Relaxed structures from a DFT study of an N vacancy near the interface of pseudomorphic Al0.5Ga0.5N on GaN(0001)

They can include metastable forms and reference structures, such as a clean host or a free molecule. Learned potentials proposed many of the starting structures, and made any amorphous part.

A periodic cell (Al40Ga120N159, charge +1), relaxed in HSE06:
319
Lattice="12.7344 0 0 0 11.0283 0 0 0 25.6158" pbc="T T T"
N 0.001 1.839 0.728
N 3.181 1.837 0.688
N 6.369 1.84 0.728
N 9.548 1.838 0.68
N 1.589 4.594 0.682
N 4.777 4.597 0.727
N 7.957 4.595 0.679
N 11.144 4.597 0.723
N 3.185 7.353 0.725
N 6.364 7.351 0.68
N 9.552 7.354 0.723
N 12.732 7.351 0.68
N 1.593 10.11 0.728
N 4.773 10.108 0.683
N 7.96 10.111 0.725
N 11.14 10.108 0.681
Ga 1.591 0.919 1.327
Ga 4.775 0.914 1.312
Ga 7.966 0.921 1.34
Ga 11.134 0.915 1.326
Ga 0.001 3.681 1.338
Ga 3.178 3.679 1.312
Ga 6.375 3.681 1.338
Ga 9.545 3.674 1.326
Ga 1.585 6.433 1.326
Ga 4.781 6.438 1.339
Ga 7.955 6.431 1.326
Ga 11.146 6.437 1.34
Ga 3.188 9.191 1.338
Ga 6.365 9.186 1.326
Ga 9.555 9.192 1.34
Ga 12.726 9.186 1.326
N 1.595 0.921 3.315
N 4.772 0.919 3.306
N 7.959 0.921 3.302
N 11.142 0.918 3.294
N 0 3.678 3.3
N 3.181 3.674 3.306
N 6.369 3.678 3.3
N 9.548 3.676 3.292
N 1.59 6.429 3.293
N 4.776 6.432 3.301
N 7.956 6.434 3.292
N 11.144 6.436 3.3
N -0.001 9.191 3.294
N 3.185 9.19 3.3
N 6.363 9.191 3.294
N 9.552 9.193 3.3
Ga 3.185 1.839 3.844
Ga 6.374 1.844 3.922
Ga 9.551 1.841 3.927
Ga 12.724 1.844 3.922
Ga 1.582 4.598 3.925
Ga 4.784 4.598 3.922
Ga 7.963 4.599 3.927
Ga 11.137 4.598 3.924
Ga 3.182 7.348 3.923
Ga -0.001 7.352 3.927
Ga 6.369 7.353 3.927
Ga 9.549 7.353 3.924
Ga 1.591 10.099 3.922
Ga 4.774 10.1 3.925
Ga 7.959 10.108 3.924
Ga 11.142 10.109 3.928
N 0.017 1.841 5.884
N 6.346 1.841 5.884
N 9.55 1.84 5.888
N 1.599 4.574 5.886
N 4.766 4.575 5.884
N 7.955 4.596 5.887
N 11.144 4.595 5.885
N 0.007 7.351 5.887
N 3.182 7.351 5.885
N 6.359 7.353 5.887
N 9.549 7.353 5.885
N 1.604 10.124 5.884
N 4.761 10.126 5.886
N 7.954 10.11 5.885
N 11.145 10.11 5.887
Ga 1.578 0.912 6.533
Ga 4.783 0.915 6.531
Ga 7.96 0.915 6.524
Ga 11.139 0.915 6.525
Ga 3.183 3.682 6.53
Ga 6.372 3.68 6.528
Ga 9.55 3.68 6.524
Ga 12.727 3.679 6.528
Ga 1.595 6.433 6.526
Ga 4.771 6.433 6.526
Ga 7.959 6.436 6.523
Ga 11.14 6.435 6.523
Ga 3.182 9.184 6.528
Ga 6.369 9.191 6.525
Ga 9.549 9.189 6.523
Ga 12.731 9.19 6.525
N 1.599 0.923 8.471
N 4.764 0.924 8.467
N 7.954 0.919 8.478
N 11.144 0.92 8.476
N 3.182 3.664 8.467
N 6.367 3.676 8.479
N 9.55 3.677 8.477
N 12.732 3.676 8.479
N 1.592 6.429 8.476
N 4.772 6.428 8.479
N 7.957 6.435 8.477
N 11.142 6.434 8.479
N 0.002 9.192 8.476
N 3.182 9.187 8.479
N 6.363 9.192 8.476
N 9.549 9.192 8.479
Ga 3.183 1.838 9.132
Ga 6.369 1.842 9.12
Ga 9.55 1.84 9.116
Ga 12.727 1.842 9.121
Ga 1.585 4.595 9.118
Ga 4.779 4.594 9.12
Ga 7.962 4.599 9.118
Ga 11.137 4.598 9.12
Ga 3.181 7.347 9.123
Ga -0.001 7.352 9.116
Ga 6.367 7.352 9.116
Ga 9.548 7.353 9.119
Ga 1.591 10.102 9.121
Ga 4.773 10.104 9.118
Ga 7.957 10.108 9.12
Ga 11.142 10.109 9.117
N 3.184 1.839 11.072
N 6.361 1.835 11.071
N 9.552 1.839 11.068
N 12.733 1.835 11.072
N 1.595 4.594 11.066
N 4.769 4.592 11.072
N 7.959 4.596 11.069
N 11.139 4.593 11.075
N 0.002 7.353 11.068
N 3.18 7.351 11.075
N 6.367 7.353 11.068
N 9.547 7.351 11.074
N 1.589 10.11 11.072
N 4.776 10.113 11.066
N 7.955 10.108 11.074
N 11.144 10.11 11.068
Ga 1.591 0.919 11.712
Ga 4.773 0.917 11.723
Ga 7.96 0.919 11.707
Ga 11.138 0.917 11.718
Ga 0 3.677 11.707
Ga 3.18 3.676 11.723
Ga 6.368 3.677 11.707
Ga 9.547 3.675 11.718
Ga 1.588 6.431 11.719
Ga 4.776 6.434 11.707
Ga 7.955 6.432 11.718
Ga 11.143 6.435 11.707
Ga 3.184 9.191 11.708
Ga 6.364 9.188 11.718
Ga 9.551 9.191 11.707
Ga 12.73 9.188 11.718
N 1.621 0.937 13.659
N 4.744 0.901 13.682
N 7.988 0.937 13.657
N 11.112 0.902 13.68
N 0.03 3.693 13.657
N 3.152 3.658 13.683
N 6.396 3.693 13.657
N 9.519 3.659 13.681
N 1.561 6.415 13.681
N 7.927 6.416 13.681
N 4.805 6.45 13.657
N 11.172 6.451 13.657
N 3.213 9.208 13.657
N 6.335 9.173 13.68
N 9.58 9.208 13.657
N 12.704 9.173 13.68
Ga 0.001 1.84 14.282
Al 3.181 1.837 14.269
Ga 6.369 1.84 14.282
Al 9.548 1.837 14.267
Al 1.589 4.594 14.268
Ga 4.777 4.597 14.282
Al 7.957 4.595 14.266
Ga 11.144 4.597 14.28
Ga 3.185 7.353 14.281
Al 6.365 7.351 14.267
Ga 9.552 7.354 14.28
Al 12.732 7.351 14.267
Ga 1.593 10.11 14.282
Al 4.773 10.108 14.268
Ga 7.96 10.111 14.28
Al 11.14 10.108 14.267
N 3.15 1.819 16.163
N 9.517 1.819 16.161
N 0.028 1.855 16.237
N 6.395 1.855 16.237
N 1.558 4.576 16.162
N 4.803 4.612 16.237
N 7.925 4.576 16.161
N 11.171 4.612 16.236
N 6.334 7.333 16.161
N 12.701 7.333 16.161
N 3.211 7.369 16.236
N 9.579 7.369 16.236
N 1.62 10.126 16.237
N 4.742 10.091 16.162
N 7.987 10.126 16.236
N 11.11 10.091 16.161
Al 1.596 0.922 16.804
Ga 4.765 0.913 16.808
Al 7.963 0.922 16.802
Ga 11.132 0.914 16.807
Al 0.004 3.679 16.803
Ga 3.173 3.671 16.808
Al 6.372 3.679 16.803
Ga 9.54 3.671 16.806
Ga 1.582 6.428 16.807
Al 4.78 6.437 16.803
Ga 7.949 6.428 16.806
Al 11.147 6.436 16.802
Al 3.188 9.193 16.803
Ga 6.357 9.185 16.807
Al 9.555 9.194 16.802
Ga 12.724 9.185 16.807
N 1.625 0.939 18.698
N 7.992 0.939 18.697
N 0.033 3.696 18.697
N 6.4 3.696 18.697
N 4.809 6.453 18.697
N 11.176 6.453 18.696
N 3.217 9.21 18.698
N 9.584 9.21 18.696
N 4.743 0.901 18.767
N 11.11 0.901 18.766
N 3.151 3.658 18.767
N 9.518 3.658 18.765
N 1.56 6.415 18.766
N 7.926 6.415 18.765
N 6.335 9.172 18.766
N 12.702 9.172 18.766
Ga 0.007 1.843 19.334
Al 3.177 1.835 19.335
Ga 6.375 1.843 19.334
Al 9.544 1.835 19.333
Al 1.585 4.592 19.334
Ga 4.783 4.6 19.334
Al 7.953 4.592 19.333
Ga 11.15 4.6 19.334
Al 6.361 7.349 19.333
Al 12.728 7.349 19.333
Ga 3.191 7.357 19.334
Ga 9.558 7.357 19.333
Ga 1.599 10.114 19.335
Al 4.769 10.106 19.334
Ga 7.967 10.114 19.334
Al 11.136 10.106 19.333
N 3.148 1.818 21.23
N 9.515 1.818 21.227
N 1.556 4.575 21.229
N 7.923 4.575 21.227
N 6.332 7.332 21.227
N 12.699 7.332 21.227
N 4.74 10.089 21.229
N 11.107 10.089 21.227
N 0.03 1.856 21.298
N 6.397 1.856 21.298
N 4.805 4.613 21.298
N 11.172 4.613 21.297
N 3.213 7.37 21.298
N 9.581 7.37 21.296
N 1.622 10.127 21.298
N 7.989 10.127 21.297
Al 1.596 0.922 21.864
Ga 4.765 0.913 21.861
Al 7.964 0.922 21.863
Ga 11.132 0.913 21.86
Al 0.004 3.679 21.863
Ga 3.173 3.671 21.861
Al 6.372 3.68 21.863
Ga 9.54 3.671 21.86
Ga 1.581 6.428 21.861
Al 4.78 6.437 21.863
Ga 7.949 6.428 21.86
Al 11.147 6.437 21.862
Al 3.188 9.193 21.863
Ga 6.357 9.185 21.861
Al 9.555 9.193 21.862
Ga 12.723 9.185 21.86
N 1.626 0.94 23.764
N 4.741 0.9 23.827
N 7.994 0.94 23.761
N 11.108 0.9 23.824
N 0.034 3.697 23.762
N 3.149 3.657 23.827
N 6.402 3.697 23.762
N 9.516 3.657 23.823
N 1.557 6.414 23.824
N 7.925 6.414 23.822
N 4.81 6.454 23.762
N 11.177 6.454 23.76
N 3.218 9.211 23.763
N 6.333 9.171 23.824
N 9.585 9.211 23.761
N 12.7 9.171 23.824
Ga 0.003 1.842 24.382
Al 3.18 1.836 24.391
Ga 6.374 1.842 24.382
Al 9.547 1.837 24.392
Al 1.587 4.594 24.391
Ga 4.782 4.599 24.381
Al 7.956 4.594 24.392
Ga 11.146 4.599 24.382
Ga 3.188 7.355 24.382
Al 6.364 7.351 24.392
Ga 9.556 7.356 24.382
Al 12.73 7.35 24.392
Ga 1.596 10.111 24.382
Al 4.772 10.106 24.392
Ga 7.964 10.112 24.383
Al 11.138 10.107 24.392

A periodic cell (Al40Ga120N159, net moment 1 μB), relaxed in HSE06:
319
Lattice="12.7344 0 0 0 11.0283 0 0 0 25.6158" pbc="T T T"
N 3.164 1.827 0.677
N 6.349 1.833 0.734
N 9.532 1.833 0.679
N 12.713 1.838 0.71
N 1.587 4.582 0.688
N 4.763 4.586 0.736
N 7.947 4.591 0.683
N 11.136 4.59 0.725
N 3.177 7.345 0.729
N 6.354 7.349 0.686
N 9.544 7.348 0.726
N 12.726 7.337 0.681
N 1.582 10.09 0.711
N 4.761 10.11 0.688
N 7.948 10.105 0.728
N 11.13 10.1 0.677
Ga 1.569 0.905 1.308
Ga 4.746 0.917 1.348
Ga 7.949 0.918 1.349
Ga 11.121 0.909 1.326
Ga 3.169 3.652 1.349
Ga 9.537 3.669 1.334
Ga 12.731 3.674 1.346
Ga 1.581 6.418 1.341
Ga 7.944 6.428 1.337
Ga 11.138 6.429 1.348
Ga 3.18 9.186 1.347
Ga 6.348 9.187 1.342
Ga 9.544 9.188 1.347
Ga 12.717 9.174 1.327
Ga 6.364 3.675 1.351
Ga 4.771 6.429 1.352
N 1.526 0.879 3.245
N 4.732 0.933 3.325
N 7.939 0.919 3.303
N 11.114 0.908 3.286
N 3.178 3.63 3.328
N 0 3.672 3.302
N 6.367 3.678 3.304
N 9.543 3.672 3.296
N 1.591 6.411 3.306
N 4.77 6.425 3.306
N 7.947 6.435 3.298
N 11.136 6.426 3.303
N 3.18 9.186 3.304
N 6.344 9.197 3.306
N 9.538 9.188 3.303
N 12.714 9.165 3.288
Ga 6.348 1.842 3.935
Ga 9.534 1.835 3.933
Ga 12.705 1.829 3.91
Ga 4.771 4.583 3.937
Ga 7.957 4.598 3.936
Ga 11.139 4.588 3.931
Ga 3.18 7.346 3.934
Ga 9.544 7.349 3.931
Ga 12.732 7.333 3.936
Ga 6.357 7.357 3.939
Ga 1.57 10.084 3.912
Ga 7.946 10.109 3.933
Ga 11.133 10.101 3.928
Ga 3.085 1.778 3.971
Ga 1.6 4.571 3.954
Ga 4.756 10.125 3.955
N 9.558 1.842 5.891
N 12.724 1.839 5.869
N 6.393 1.861 5.888
N 1.663 4.534 5.914
N 4.811 4.621 5.889
N 7.978 4.613 5.894
N 11.164 4.592 5.89
N 0.019 7.327 5.894
N 3.193 7.363 5.893
N 6.366 7.388 5.897
N 9.559 7.355 5.891
N 1.584 10.089 5.87
N 7.959 10.119 5.892
N 11.145 10.102 5.887
N 4.75 10.201 5.915
Ga 1.63 0.934 6.399
Ga 7.967 0.925 6.528
Ga 11.147 0.912 6.52
Ga 0.025 3.67 6.522
Ga 6.39 3.693 6.529
Ga 9.566 3.681 6.523
Ga 1.622 6.406 6.527
Ga 11.15 6.429 6.525
Ga 4.784 6.452 6.53
Ga 7.961 6.452 6.525
Ga 0 9.176 6.52
Ga 3.186 9.209 6.523
Ga 6.352 9.235 6.529
Ga 9.549 9.192 6.524
Ga 4.751 1.06 6.565
Ga 3.298 3.598 6.568
N 1.628 0.939 8.405
N 4.792 0.926 8.519
N 7.97 0.927 8.488
N 11.156 0.922 8.476
N 0.011 3.682 8.48
N 3.197 3.692 8.522
N 6.38 3.686 8.49
N 9.562 3.682 8.481
N 1.601 6.437 8.482
N 4.785 6.442 8.489
N 7.966 6.442 8.483
N 11.15 6.438 8.485
N 0.008 9.196 8.476
N 3.192 9.195 8.482
N 6.373 9.201 8.485
N 9.556 9.196 8.484
Ga 0.024 1.838 9.088
Ga 3.197 1.848 9.123
Ga 9.566 1.845 9.114
Ga 6.384 1.85 9.131
Ga 1.599 4.604 9.12
Ga 4.793 4.608 9.133
Ga 7.973 4.605 9.117
Ga 11.152 4.598 9.116
Ga 0.011 7.358 9.111
Ga 3.189 7.358 9.119
Ga 6.377 7.364 9.116
Ga 9.558 7.358 9.118
Ga 1.602 10.128 9.088
Ga 4.783 10.114 9.12
Ga 7.965 10.117 9.12
Ga 11.151 10.114 9.111
N 0.011 1.837 11.057
N 3.189 1.843 11.078
N 6.375 1.844 11.088
N 9.562 1.844 11.071
N 1.598 4.602 11.078
N 4.784 4.601 11.09
N 7.97 4.603 11.075
N 11.148 4.597 11.076
N 0.009 7.359 11.069
N 3.186 7.356 11.079
N 6.376 7.36 11.074
N 9.555 7.355 11.078
N 1.595 10.12 11.057
N 4.783 10.114 11.078
N 7.963 10.113 11.08
N 11.15 10.114 11.068
Ga 1.599 0.924 11.705
Ga 4.78 0.922 11.716
Ga 7.971 0.925 11.708
Ga 11.152 0.923 11.707
Ga 0.009 3.677 11.699
Ga 3.187 3.681 11.716
Ga 6.379 3.684 11.713
Ga 9.557 3.679 11.716
Ga 1.594 6.437 11.717
Ga 4.783 6.443 11.709
Ga 7.963 6.438 11.717
Ga 11.152 6.438 11.703
Ga 0.006 9.196 11.706
Ga 3.187 9.199 11.7
Ga 6.37 9.194 11.719
Ga 9.559 9.196 11.704
N 1.625 0.939 13.659
N 4.749 0.905 13.684
N 7.995 0.94 13.662
N 11.118 0.905 13.677
N 0.034 3.694 13.656
N 3.157 3.662 13.684
N 6.403 3.698 13.665
N 9.525 3.662 13.683
N 1.565 6.419 13.684
N 7.932 6.419 13.685
N 4.809 6.456 13.663
N 11.177 6.454 13.658
N 3.215 9.212 13.656
N 6.341 9.176 13.686
N 9.585 9.211 13.659
N 12.709 9.177 13.677
Ga 0.006 1.842 14.278
Al 3.185 1.84 14.264
Ga 6.373 1.842 14.279
Al 9.555 1.84 14.264
Al 1.593 4.596 14.263
Ga 4.781 4.6 14.279
Al 7.962 4.598 14.267
Ga 11.15 4.599 14.276
Al 0.002 7.355 14.262
Ga 3.188 7.358 14.278
Al 6.37 7.355 14.267
Ga 9.557 7.356 14.277
Ga 1.597 10.113 14.278
Al 4.776 10.111 14.264
Ga 7.965 10.113 14.279
Al 11.146 10.112 14.261
N 3.151 1.82 16.161
N 9.52 1.82 16.16
N 0.029 1.856 16.236
N 6.397 1.856 16.237
N 1.56 4.577 16.16
N 4.804 4.613 16.237
N 7.928 4.578 16.163
N 11.173 4.613 16.235
N 6.336 7.335 16.163
N 12.702 7.335 16.159
N 3.213 7.371 16.236
N 9.58 7.37 16.236
N 1.621 10.127 16.236
N 4.743 10.091 16.161
N 7.989 10.127 16.237
N 11.111 10.092 16.159
Al 1.597 0.923 16.8
Ga 4.766 0.914 16.804
Al 7.965 0.923 16.8
Ga 11.134 0.914 16.804
Al 0.005 3.68 16.8
Ga 3.175 3.672 16.804
Al 6.373 3.68 16.801
Ga 9.543 3.672 16.805
Ga 1.583 6.429 16.803
Al 4.781 6.437 16.801
Ga 7.951 6.429 16.806
Al 11.148 6.437 16.799
Al 3.189 9.194 16.801
Ga 6.358 9.186 16.805
Al 9.557 9.194 16.799
Ga 12.725 9.186 16.804
N 1.623 0.938 18.695
N 7.99 0.938 18.695
N 0.032 3.695 18.695
N 6.399 3.695 18.696
N 4.807 6.452 18.696
N 11.174 6.452 18.694
N 3.215 9.209 18.695
N 9.582 9.209 18.694
N 4.741 0.9 18.764
N 11.108 0.9 18.764
N 3.15 3.657 18.764
N 9.517 3.657 18.764
N 1.558 6.414 18.763
N 7.925 6.414 18.765
N 6.333 9.171 18.765
N 12.7 9.171 18.764
Ga 0.005 1.842 19.333
Al 3.175 1.834 19.333
Ga 6.373 1.842 19.334
Al 9.541 1.834 19.333
Al 1.584 4.591 19.332
Ga 4.781 4.599 19.334
Al 7.95 4.591 19.334
Ga 11.148 4.599 19.333
Al 6.359 7.348 19.334
Al 12.726 7.347 19.332
Ga 3.189 7.355 19.334
Ga 9.556 7.356 19.334
Ga 1.597 10.113 19.333
Al 4.767 10.105 19.333
Ga 7.964 10.113 19.334
Al 11.134 10.104 19.332
N 3.143 1.815 21.226
N 9.508 1.815 21.226
N 1.552 4.572 21.224
N 7.918 4.572 21.227
N 6.326 7.33 21.227
N 12.694 7.327 21.225
N 4.735 10.086 21.225
N 11.101 10.085 21.224
N 0.024 1.853 21.295
N 6.391 1.854 21.296
N 4.801 4.61 21.296
N 11.167 4.61 21.294
N 3.209 7.366 21.296
N 9.576 7.367 21.295
N 1.617 10.123 21.295
N 7.983 10.124 21.296
Al 1.591 0.919 21.863
Ga 4.76 0.91 21.863
Al 7.957 0.919 21.866
Ga 11.125 0.91 21.86
Al 0 3.678 21.863
Ga 3.168 3.668 21.863
Al 6.366 3.676 21.868
Ga 9.535 3.668 21.863
Ga 1.577 6.423 21.864
Al 4.775 6.432 21.868
Ga 7.943 6.425 21.865
Al 11.142 6.433 21.864
Al 3.185 9.189 21.864
Ga 6.351 9.182 21.865
Al 9.549 9.19 21.865
Ga 12.717 9.18 21.86
N 1.617 0.933 23.759
N 4.732 0.895 23.822
N 7.982 0.935 23.762
N 11.096 0.894 23.818
N 0.028 3.695 23.758
N 3.142 3.651 23.822
N 6.393 3.692 23.765
N 9.508 3.653 23.822
N 1.552 6.407 23.823
N 4.803 6.447 23.765
N 7.916 6.41 23.824
N 11.169 6.449 23.76
N 3.214 9.204 23.759
N 6.324 9.167 23.825
N 9.575 9.206 23.76
N 12.69 9.162 23.818
Al 3.17 1.831 24.394
Ga 6.36 1.836 24.394
Al 9.535 1.832 24.396
Ga 12.725 1.839 24.378
Al 1.583 4.587 24.401
Ga 4.77 4.592 24.396
Al 7.947 4.59 24.399
Ga 11.14 4.594 24.388
Ga 3.182 7.349 24.392
Al 6.355 7.347 24.401
Al 12.724 7.342 24.397
Ga 9.548 7.351 24.389
Ga 1.588 10.101 24.379
Al 4.763 10.105 24.401
Ga 7.954 10.108 24.391
Al 11.129 10.101 24.394

A periodic cell (Al40Ga120N159, charge -1), relaxed in HSE06:
319
Lattice="12.7344 0 0 0 11.0283 0 0 0 25.6158" pbc="T T T"
N 3.149 1.819 0.667
N 6.333 1.828 0.737
N 9.517 1.828 0.676
N 12.692 1.838 0.691
N 1.585 4.573 0.688
N 4.751 4.577 0.74
N 7.938 4.588 0.684
N 11.127 4.584 0.724
N 3.17 7.338 0.73
N 6.345 7.347 0.689
N 9.536 7.343 0.727
N 12.72 7.324 0.679
N 1.573 10.07 0.692
N 4.751 10.11 0.688
N 7.937 10.101 0.73
N 11.12 10.093 0.671
Ga 1.547 0.891 1.286
Ga 11.109 0.904 1.325
Ga 9.528 3.663 1.341
Ga 12.727 3.667 1.35
Ga 7.934 6.425 1.345
Ga 12.708 9.164 1.327
Ga 4.723 0.917 1.375
Ga 7.933 0.914 1.357
Ga 3.16 3.631 1.378
Ga 6.354 3.67 1.363
Ga 1.577 6.406 1.353
Ga 4.763 6.42 1.363
Ga 11.131 6.422 1.354
Ga 3.172 9.181 1.353
Ga 6.333 9.187 1.355
Ga 9.534 9.184 1.352
N 1.464 0.841 3.183
N 4.7 0.942 3.338
N 7.923 0.917 3.304
N 11.087 0.899 3.278
N 3.173 3.598 3.343
N 6.362 3.676 3.308
N 9.537 3.668 3.298
N 12.732 3.667 3.3
N 1.59 6.395 3.314
N 4.764 6.419 3.31
N 7.939 6.435 3.303
N 11.128 6.416 3.305
N 12.695 9.141 3.281
N 3.174 9.181 3.303
N 6.328 9.201 3.315
N 9.525 9.182 3.304
Ga 9.519 1.83 3.939
Ga 12.686 1.816 3.898
Ga 7.95 4.596 3.944
Ga 11.14 4.578 3.937
Ga 3.176 7.344 3.944
Ga 9.54 7.345 3.937
Ga 12.729 7.316 3.943
Ga 6.346 7.36 3.949
Ga 1.551 10.071 3.9
Ga 7.934 10.11 3.941
Ga 11.125 10.093 3.928
Ga 6.325 1.839 3.95
Ga 1.614 4.546 3.979
Ga 4.759 4.571 3.954
Ga 4.738 10.146 3.98
Ga 2.993 1.721 4.058
N 9.565 1.842 5.894
N 12.696 1.835 5.854
N 6.438 1.877 5.892
N 1.71 4.501 5.936
N 8 4.628 5.899
N 11.179 4.588 5.894
N 4.849 4.661 5.895
N 0.026 7.306 5.899
N 3.2 7.373 5.901
N 6.373 7.418 5.905
N 9.566 7.356 5.895
N 1.563 10.058 5.855
N 7.962 10.125 5.898
N 11.142 10.093 5.885
N 4.74 10.258 5.937
Ga 1.676 0.956 6.251
Ga 7.976 0.932 6.532
Ga 11.153 0.908 6.516
Ga 0.054 3.656 6.515
Ga 6.41 3.706 6.529
Ga 9.581 3.68 6.523
Ga 1.642 6.381 6.527
Ga 11.157 6.421 6.526
Ga 4.794 6.468 6.534
Ga 7.962 6.466 6.527
Ga 0.002 9.164 6.515
Ga 3.185 9.233 6.517
Ga 9.547 9.193 6.524
Ga 6.335 9.272 6.533
Ga 4.731 1.204 6.605
Ga 3.411 3.517 6.609
N 1.654 0.952 8.356
N 7.986 0.933 8.498
N 11.169 0.924 8.477
N 0.023 3.686 8.481
N 6.394 3.695 8.501
N 9.573 3.686 8.485
N 1.609 6.444 8.486
N 7.974 6.449 8.489
N 11.158 6.44 8.49
N 4.796 6.455 8.499
N 0.015 9.2 8.476
N 3.201 9.202 8.483
N 6.382 9.209 8.492
N 9.562 9.2 8.488
N 4.82 0.927 8.569
N 3.211 3.718 8.573
Ga 0.055 1.835 9.058
Ga 9.583 1.848 9.113
Ga 3.21 1.857 9.112
Ga 6.4 1.857 9.143
Ga 1.612 4.611 9.121
Ga 4.806 4.621 9.144
Ga 7.985 4.61 9.117
Ga 11.167 4.597 9.112
Ga 0.022 7.365 9.106
Ga 3.195 7.368 9.115
Ga 6.386 7.374 9.116
Ga 9.567 7.362 9.117
Ga 4.792 10.123 9.122
Ga 7.972 10.124 9.121
Ga 11.161 10.118 9.106
Ga 1.613 10.153 9.057
N 0.022 1.84 11.046
N 1.602 10.127 11.046
N 3.196 1.847 11.086
N 9.574 1.849 11.076
N 6.39 1.853 11.106
N 1.602 4.61 11.088
N 4.798 4.611 11.107
N 7.982 4.608 11.081
N 11.157 4.601 11.079
N 0.016 7.364 11.07
N 3.192 7.361 11.083
N 6.386 7.366 11.081
N 9.564 7.36 11.082
N 4.791 10.113 11.09
N 7.971 10.118 11.086
N 11.157 10.118 11.069
Ga 1.608 0.928 11.697
Ga 4.787 0.927 11.708
Ga 7.982 0.929 11.709
Ga 11.166 0.928 11.697
Ga 0.017 3.676 11.692
Ga 3.195 3.685 11.707
Ga 6.39 3.692 11.717
Ga 9.566 3.683 11.713
Ga 1.601 6.442 11.714
Ga 7.971 6.442 11.716
Ga 11.161 6.442 11.698
Ga 4.79 6.452 11.71
Ga 0.017 9.203 11.696
Ga 3.19 9.205 11.693
Ga 6.378 9.199 11.719
Ga 9.568 9.2 11.701
N 1.629 0.941 13.659
N 4.755 0.908 13.686
N 8.002 0.942 13.667
N 11.124 0.908 13.676
N 0.038 3.695 13.655
N 3.163 3.665 13.685
N 6.41 3.702 13.674
N 9.53 3.664 13.686
N 1.569 6.423 13.687
N 7.938 6.422 13.688
N 4.814 6.462 13.668
N 11.182 6.456 13.658
N 3.218 9.216 13.657
N 6.347 9.179 13.691
N 9.591 9.213 13.661
N 12.714 9.18 13.674
Ga 0.011 1.843 14.273
Al 3.191 1.843 14.257
Ga 6.378 1.844 14.275
Al 9.562 1.842 14.261
Al 1.598 4.598 14.256
Ga 4.784 4.604 14.275
Al 7.969 4.601 14.267
Ga 11.156 4.601 14.271
Al 0.007 7.359 14.258
Ga 3.192 7.362 14.274
Al 6.375 7.358 14.266
Ga 9.563 7.359 14.274
Ga 1.6 10.117 14.273
Al 4.78 10.115 14.259
Ga 7.971 10.115 14.277
Al 11.152 10.115 14.255
N 3.153 1.821 16.158
N 9.523 1.821 16.16
N 0.032 1.856 16.235
N 6.399 1.857 16.237
N 1.561 4.578 16.157
N 4.807 4.615 16.237
N 7.932 4.579 16.165
N 11.175 4.614 16.234
N 6.339 7.335 16.164
N 12.704 7.337 16.157
N 3.215 7.372 16.236
N 9.583 7.371 16.235
N 1.623 10.128 16.235
N 4.745 10.092 16.159
N 7.991 10.128 16.237
N 11.114 10.093 16.156
Al 1.599 0.924 16.796
Ga 4.768 0.915 16.8
Al 7.967 0.924 16.797
Ga 11.136 0.915 16.801
Al 0.008 3.681 16.795
Ga 3.176 3.673 16.799
Al 6.375 3.681 16.797
Ga 9.546 3.673 16.802
Ga 1.585 6.43 16.798
Al 4.782 6.438 16.798
Ga 7.953 6.43 16.805
Al 11.15 6.438 16.796
Al 3.19 9.195 16.797
Ga 6.36 9.187 16.802
Al 9.559 9.195 16.796
Ga 12.727 9.187 16.8
N 1.622 0.937 18.691
N 7.989 0.937 18.692
N 0.031 3.694 18.691
N 6.398 3.695 18.693
N 4.807 6.451 18.693
N 11.173 6.451 18.691
N 3.215 9.208 18.692
N 9.581 9.208 18.692
N 4.74 0.899 18.761
N 11.107 0.899 18.761
N 3.149 3.656 18.76
N 9.516 3.656 18.762
N 1.557 6.413 18.759
N 7.924 6.414 18.765
N 6.332 9.17 18.762
N 12.699 9.17 18.761
Ga 0.004 1.841 19.33
Al 3.174 1.833 19.329
Ga 6.371 1.842 19.332
Al 9.54 1.833 19.331
Al 1.583 4.59 19.328
Ga 4.78 4.598 19.332
Al 7.949 4.59 19.333
Ga 11.147 4.598 19.331
Al 6.357 7.347 19.333
Al 12.725 7.345 19.329
Ga 3.188 7.354 19.331
Ga 9.556 7.355 19.332
Ga 1.597 10.111 19.33
Al 4.766 10.104 19.33
Ga 7.963 10.112 19.332
Al 11.132 10.103 19.329
N 3.139 1.812 21.22
N 9.503 1.813 21.222
N 1.549 4.57 21.219
N 7.913 4.57 21.226
N 6.322 7.327 21.226
N 12.691 7.323 21.22
N 4.732 10.084 21.221
N 11.096 10.082 21.22
N 0.02 1.851 21.29
N 6.387 1.852 21.292
N 4.798 4.607 21.293
N 11.163 4.608 21.29
N 3.206 7.362 21.292
N 9.572 7.364 21.293
N 1.613 10.119 21.29
N 7.979 10.122 21.293
Al 1.587 0.916 21.86
Ga 4.755 0.907 21.863
Al 7.951 0.917 21.867
Ga 11.119 0.906 21.858
Ga 3.164 3.665 21.863
Al 6.361 3.673 21.87
Ga 9.53 3.665 21.864
Al 12.731 3.677 21.86
Ga 1.574 6.42 21.865
Al 4.772 6.429 21.87
Ga 7.938 6.422 21.867
Al 11.138 6.43 21.865
Al 3.182 9.185 21.862
Ga 6.346 9.179 21.868
Al 9.544 9.187 21.865
Ga 12.712 9.175 21.858
N 1.608 0.928 23.751
N 4.725 0.89 23.817
N 7.972 0.932 23.761
N 11.085 0.888 23.81
N 3.136 3.647 23.817
N 9.501 3.649 23.82
N 0.023 3.695 23.751
N 6.386 3.687 23.765
N 1.547 6.402 23.821
N 4.798 6.441 23.765
N 7.909 6.406 23.824
N 11.162 6.444 23.757
N 3.211 9.198 23.753
N 6.316 9.163 23.824
N 9.566 9.201 23.757
N 12.681 9.154 23.811
Al 3.163 1.826 24.395
Ga 6.349 1.831 24.404
Al 9.525 1.827 24.398
Ga 12.714 1.837 24.371
Al 1.579 4.58 24.406
Ga 4.762 4.586 24.406
Al 7.939 4.585 24.405
Ga 11.134 4.589 24.392
Ga 3.176 7.345 24.398
Al 6.347 7.343 24.408
Ga 9.542 7.347 24.395
Al 12.718 7.335 24.4
Ga 1.582 10.091 24.372
Al 4.755 10.103 24.407
Ga 7.946 10.104 24.397
Al 11.121 10.096 24.393
